Co2NiAl (space group I4/mmm), (100) surface, 3.6 Å film
functional: GGA-PBE
mean NN distance: 2.388 Å
film thickness t from the outermost nuclear positions: 2.119 Å
closest atom–atom distance: 2.337 Å

VCrAs2 (space group Pmc21), (010) surface, 12.3 Å film
functional: r²SCAN
mean NN distance: 2.366 Å
film thickness t from the outermost nuclear positions: 10.51 Å
closest atom–atom distance: 2.294 Å

ZnO, (10-10) film, approximately 8 Å thick, with Te on the outermost O sites
functional: GGA-PBEsol
mean NN distance: 2.065 Å
geometric thickness (center to center of the outermost atoms): 8.892 Å
shortest interatomic distance between a substituted site and the remainder of the film: 2.634 Å

FeB2(100) slab (space group Pnma), 7.2 Å thick
functional: r²SCAN
mean NN distance: 1.787 Å
film thickness t from the outermost nuclear positions: 5.952 Å
closest atom–atom distance: 1.651 Å

PbSnS2 (space group Amm2), sheet, 2 layers
functional: r2SCAN+rVV10
mean NN distance: 2.611 Å
geometric thickness (center to center of the outermost atoms): 8.732 Å
average interlayer spacing: 5.849 Å

Al2O3(11-20) slab (space group R-3), 9.6 Å thick
functional: GGA-PBEsol
mean NN distance: 1.824 Å
film thickness t from the outermost nuclear positions: 9.130 Å
closest atom–atom distance: 1.721 Å

O3-type NaCrS2(11-20) slab (space group R-3m), 5.3 Å thick
functional: r²SCAN
mean NN distance: 2.410 Å
film thickness t from the outermost nuclear positions: 4.176 Å
closest atom–atom distance: 2.244 Å

ordered Sc0.6In0.4N(110) slab (space group I4/mmm), 4.5 Å thick
functional: GGA-PBEsol
mean NN distance: 2.170 Å
film thickness t from the outermost nuclear positions: 2.389 Å
closest atom–atom distance: 2.096 Å

orthorhombic GeSe, sheet, 2 ML
functional: rev-vdW-DF2
mean NN distance: 2.553 Å
geometric thickness (center to center of the outermost atoms): 8.125 Å
average interlayer spacing: 5.549 Å

δ-TiN(001) slab, 6.4 Å thick
functional: GGA-PBE
mean NN distance: 2.063 Å
film thickness t from the outermost nuclear positions: 4.386 Å
closest atom–atom distance: 1.994 Å

TiWN2(11-20) slab (space group P-6m2), 4.3 Å thick
functional: GGA-PBEsol
mean NN distance: 2.033 Å
film thickness t from the outermost nuclear positions: 2.690 Å
closest atom–atom distance: 1.991 Å

alpha-cristobalite GeO2(001) slab, 9.1 Å thick
functional: GGA-PBE
mean NN distance: 1.751 Å
film thickness t from the outermost nuclear positions: 8.717 Å
closest atom–atom distance: 1.661 Å

Ge2Sc2Se5 (space group P-3m1), sheet, 2 ML
functional: rev-vdW-DF2
mean NN distance: 2.717 Å
geometric thickness (center to center of the outermost atoms): 28.75 Å
average interlayer spacing: 15.95 Å

PtNiGe2(010) slab (space group P21/m), 3.6 Å thick
functional: GGA-PBEsol
mean NN distance: 2.411 Å
film thickness t from the outermost nuclear positions: 2.725 Å
closest atom–atom distance: 2.380 Å

PbTe(110) slab (space group Fm-3m), 18.1 Å thick
functional: DFT-LDA
mean NN distance: 3.059 Å
film thickness t from the outermost nuclear positions: 16.00 Å
closest atom–atom distance: 3.019 Å

α-Li2O(111) slab, 5.3 Å thick
functional: r²SCAN
mean NN distance: 1.971 Å
film thickness t from the outermost nuclear positions: 3.917 Å
closest atom–atom distance: 1.966 Å

TiPtSi2(100) slab (space group Pmn21), 6.0 Å thick
functional: GGA-PBEsol
mean NN distance: 2.487 Å
film thickness t from the outermost nuclear positions: 4.281 Å
closest atom–atom distance: 2.413 Å

Fe2PtNi(110) slab (space group Pmmm), 4.3 Å thick
functional: GGA-PBE
mean NN distance: 2.463 Å
film thickness t from the outermost nuclear positions: 2.220 Å
closest atom–atom distance: 2.422 Å

YNi2B2C (space group I4/mmm), (100) surface, 5.3 Å film
functional: GGA-PBEsol
mean NN distance: 1.821 Å
film thickness t from the outermost nuclear positions: 3.706 Å
closest atom–atom distance: 1.451 Å

Fe2PtPd (space group Pmmm), (110) surface, 6.5 Å film
functional: GGA-PBEsol
mean NN distance: 2.596 Å
film thickness t from the outermost nuclear positions: 4.365 Å
closest atom–atom distance: 2.582 Å

ordered AgCl0.5Br0.5(11-20) slab (space group R-3m), 8.1 Å thick
functional: GGA-PBE
mean NN distance: 2.650 Å
film thickness t from the outermost nuclear positions: 6.867 Å
closest atom–atom distance: 2.600 Å

ordered MgS0.25Se0.75(11-20) slab (space group R3m), 8.2 Å thick
functional: DFT-LDA
mean NN distance: 2.450 Å
film thickness t from the outermost nuclear positions: 6.609 Å
closest atom–atom distance: 2.346 Å

CrPtTe4(10-10) slab (space group P-3m1), 6.9 Å thick
functional: GGA-PBEsol
mean NN distance: 2.618 Å
film thickness t from the outermost nuclear positions: 5.925 Å
closest atom–atom distance: 2.597 Å

SiC(10-10) slab (space group P63/mmc), 9.9 Å thick
functional: GGA-PBEsol
mean NN distance: 1.994 Å
film thickness t from the outermost nuclear positions: 8.860 Å
closest atom–atom distance: 1.959 Å

PdAuSn6Bi2(001) slab (space group P2), 17.6 Å thick
functional: GGA-PBEsol
mean NN distance: 2.809 Å
film thickness t from the outermost nuclear positions: 14.78 Å
closest atom–atom distance: 2.728 Å

PbSnSe2 (space group P4/nmm), (100) surface, 8.7 Å film
functional: GGA-PBE
mean NN distance: 2.836 Å
film thickness t from the outermost nuclear positions: 6.577 Å
closest atom–atom distance: 2.805 Å

BaSrF4 (space group P4/nmm), (100) surface, 8.4 Å film
functional: r²SCAN
mean NN distance: 2.503 Å
film thickness t from the outermost nuclear positions: 6.534 Å
closest atom–atom distance: 2.400 Å

In2AlAs2Sb(100) slab (space group Imm2), 6.5 Å thick
functional: r²SCAN
mean NN distance: 2.590 Å
film thickness t from the outermost nuclear positions: 5.086 Å
closest atom–atom distance: 2.445 Å

InGa2P3(010) slab (space group Imm2), 5.9 Å thick
functional: GGA-PBEsol
mean NN distance: 2.373 Å
film thickness t from the outermost nuclear positions: 4.553 Å
closest atom–atom distance: 2.340 Å

ordered Na0.5Li0.5GaTe2(100) slab (space group I-4), 16.9 Å thick
functional: GGA-PBEsol
mean NN distance: 2.663 Å
film thickness t from the outermost nuclear positions: 16.77 Å
closest atom–atom distance: 2.518 Å

CuO (space group P42/mmc), (101) surface, 7.6 Å film
functional: GGA-PBEsol
mean NN distance: 1.856 Å
film thickness t from the outermost nuclear positions: 6.055 Å
closest atom–atom distance: 1.819 Å

In2GaPAs2(010) slab (space group Cm), 8.3 Å thick
functional: GGA-PBEsol
mean NN distance: 2.444 Å
film thickness t from the outermost nuclear positions: 6.872 Å
closest atom–atom distance: 2.318 Å